Computed values

When Bi₂GeO₅ (Cmc2₁, #36) is calculated with r²SCAN, the 44 component of the elastic stiffness tensor in Voigt notation is 41.6 GPa, the 55 component of the elastic stiffness tensor in Voigt notation is 42.1 GPa and the 66 component of the elastic stiffness tensor in Voigt notation is 56.8 GPa. We ran r²SCAN on Sc₅IrAu₄ (P4/mmm, #123) and found that its 11 component of the elastic stiffness tensor in Voigt notation is 151 GPa, its 12 component of the elastic stiffness tensor in Voigt notation is 118 GPa, its 13 component of the elastic stiffness tensor in Voigt notation is 108 GPa, its 33 component of the elastic stiffness tensor in Voigt notation is 166 GPa, its 44 component of the elastic stiffness tensor in Voigt notation is 58.1 GPa and its 66 component of the elastic stiffness tensor in Voigt notation is 52.7 GPa. We ran r²SCAN on NaEuP2O7 (P21/c) and found that its 46 component of the elastic stiffness tensor in Voigt notation is -5.2 GPa. We ran r²SCAN on Sc₃AlGe₂ (Immm, #71) and found that its 44 component of the elastic stiffness tensor in Voigt notation is 60.9 GPa, its 55 component of the elastic stiffness tensor in Voigt notation is 42.3 GPa and its 66 component of the elastic stiffness tensor in Voigt notation is 98.7 GPa. We ran r²SCAN on YRh₂ (Fd3̄m, #227) and found that its 11 component of the elastic stiffness tensor in Voigt notation is 231 GPa, its 12 component of the elastic stiffness tensor in Voigt notation is 135 GPa and its 44 component of the elastic stiffness tensor in Voigt notation is 81.7 GPa. We ran r²SCAN on Pt₃Au₂ (R3̄m, #166) and found that its 11 component of the elastic stiffness tensor in Voigt notation is 316 GPa, its 12 component of the elastic stiffness tensor in Voigt notation is 189 GPa, its 13 component of the elastic stiffness tensor in Voigt notation is 173 GPa, its 33 component of the elastic stiffness tensor in Voigt notation is 289 GPa, its 44 component of the elastic stiffness tensor in Voigt notation is 26.2 GPa and its 14 component of the elastic stiffness tensor in Voigt notation is -12.6 GPa. When Mo₂AlC MAX phase is calculated with r²SCAN, the 11 component of the elastic stiffness tensor in Voigt notation is 359 GPa, the 12 component of the elastic stiffness tensor in Voigt notation is 102 GPa, the 13 component of the elastic stiffness tensor in Voigt notation is 149 GPa, the 33 component of the elastic stiffness tensor in Voigt notation is 364 GPa and the 44 component of the elastic stiffness tensor in Voigt notation is 149 GPa. We ran r²SCAN on Ti₃Ni₂Ga₄ (C2/m, #12) and found that its 44 component of the elastic stiffness tensor in Voigt notation is 76.6 GPa, its 55 component of the elastic stiffness tensor in Voigt notation is 80.4 GPa, its 66 component of the elastic stiffness tensor in Voigt notation is 82.2 GPa, its 15 component of the elastic stiffness tensor in Voigt notation is -18.8 GPa, its 25 component of the elastic stiffness tensor in Voigt notation is -15.7 GPa and its 35 component of the elastic stiffness tensor in Voigt notation is -17.7 GPa. We ran r²SCAN+U+rVV10 on NaFeCl4 (P212121) and found that its 11 component of the elastic stiffness tensor in Voigt notation is 29.3 GPa, its 12 component of the elastic stiffness tensor in Voigt notation is 12.4 GPa, its 13 component of the elastic stiffness tensor in Voigt notation is 11.2 GPa, its 22 component of the elastic stiffness tensor in Voigt notation is 26.3 GPa, its 23 component of the elastic stiffness tensor in Voigt notation is 10.4 GPa and its 33 component of the elastic stiffness tensor in Voigt notation is 24.5 GPa. When Li3FeO4 (P2/c) is calculated with r²SCAN+U, the 46 component of the elastic stiffness tensor in Voigt notation is -21.4 GPa. We ran r²SCAN on Y₃Ag₂Si₄ (C2/m, #12) and found that its 46 component of the elastic stiffness tensor in Voigt notation is -7.9 GPa. We ran r²SCAN+rVV10 on Cs₅BiO (Immm, #71) and found that its 44 component of the elastic stiffness tensor in Voigt notation is 0.0 GPa, its 55 component of the elastic stiffness tensor in Voigt notation is 6.0 GPa and its 66 component of the elastic stiffness tensor in Voigt notation is 6.7 GPa. When C₁₁H₁₁NO₃ (P1̄, #2) is calculated with r²SCAN+rVV10, the 11 component of the elastic stiffness tensor in Voigt notation is 25.1 GPa, the 12 component of the elastic stiffness tensor in Voigt notation is 13.3 GPa, the 13 component of the elastic stiffness tensor in Voigt notation is 6.5 GPa, the 22 component of the elastic stiffness tensor in Voigt notation is 20.4 GPa, the 23 component of the elastic stiffness tensor in Voigt notation is 11.8 GPa and the 33 component of the elastic stiffness tensor in Voigt notation is 26.2 GPa. When AlPSe₄ (C2/c, #15) is calculated with r²SCAN+rVV10, the 44 component of the elastic stiffness tensor in Voigt notation is 3.6 GPa, the 55 component of the elastic stiffness tensor in Voigt notation is 3.2 GPa, the 66 component of the elastic stiffness tensor in Voigt notation is 5.2 GPa, the 15 component of the elastic stiffness tensor in Voigt notation is 3.5 GPa, the 25 component of the elastic stiffness tensor in Voigt notation is -1.2 GPa and the 35 component of the elastic stiffness tensor in Voigt notation is -2.0 GPa. We ran r²SCAN on Sr₂MgSnS₅ (Cmc2₁, #36) and found that its 11 component of the elastic stiffness tensor in Voigt notation is 108 GPa, its 12 component of the elastic stiffness tensor in Voigt notation is 26.8 GPa, its 13 component of the elastic stiffness tensor in Voigt notation is 26.9 GPa, its 22 component of the elastic stiffness tensor in Voigt notation is 49.0 GPa, its 23 component of the elastic stiffness tensor in Voigt notation is 34.5 GPa and its 33 component of the elastic stiffness tensor in Voigt notation is 73.3 GPa. We ran r²SCAN on V₅CrGa₂ (I4/mmm, #139) and found that its 11 component of the elastic stiffness tensor in Voigt notation is 307 GPa, its 12 component of the elastic stiffness tensor in Voigt notation is 90.3 GPa, its 13 component of the elastic stiffness tensor in Voigt notation is 111 GPa, its 33 component of the elastic stiffness tensor in Voigt notation is 223 GPa, its 44 component of the elastic stiffness tensor in Voigt notation is 107 GPa and its 66 component of the elastic stiffness tensor in Voigt notation is 90.5 GPa.